Simulation summary

Crystal & Space group & Theory & ΔH_f [eV per atom] \\
\hline
Ba5Sr24 & R3m & r2SCAN & 0.02 \\
YTiP & Pnma & r2SCAN & -1.19 \\
intermetallic Mg3Pd4Ag & #166 & r2SCAN & -0.58 \\
barium platinum selenide Ba3PtSe2 & #71 & r2SCAN+rVV10 & -1.81 \\
chromium protactinium sulfide CrPaS4 & #15 & r2SCAN & -1.42 \\
intermetallic SrMg2In3 & #63 & r2SCAN & -0.30 \\
manganese tin fluoride MnSnF6 & #148 & r2SCAN+U & -2.85 \\
intermetallic Mg2TiRh3 & #65 & r2SCAN & -0.76 \\
intermetallic VFeRh2 & #139 & r2SCAN & -0.33 \\
barium aluminum selenide BaAl2Se4 & #97 & r2SCAN+rVV10 & -1.51 \\
intermetallic Mn2Co3Ga & #164 & r2SCAN & -0.19 \\
FeSbTe & #14 & r2SCAN & 0.02 \\
AsCuO6Pt & #163 & r2SCAN & -0.82 \\
niobium nickel telluride Nb2NiTe5 & #63 & r2SCAN+rVV10 & -0.47 \\
AsBi2SbY4 & #10 & r2SCAN+rVV10 & -1.35 \\
tantalum hydride Ta3H2 & #12 & r2SCAN & -0.20 \\